Calculated properties

| Compound | Case | Functional | Remark | Average initial-state O 1s core-level binding energy shift relative to the same atoms in the defect-free structure [eV] |
|---|---|---|---|---|
| a-InGaZnO₄ (cooling rate 3 K/ps) | 13 O atoms (those within 4 Å of the defect) at interstitial H (charge -1; as H on metal; nearest metals Zn at 1.6 Å, Ga at 2.0 Å, Zn at 2.2 Å, Zn at 2.8 Å and Ga at 2.9 Å) | DFT (r2SCAN) | not checked against measurements; a learned potential made the glass; usually not the lowest form at this charge; without the cell's charged background, about 0.2 eV higher per unit of positive charge | -0.02 |